Simulation summary

Calculations on FeVTe2 (space group Pmna, no. 53) with r2SCAN+rVV10 yield a formation energy of -0.34 eV per atom.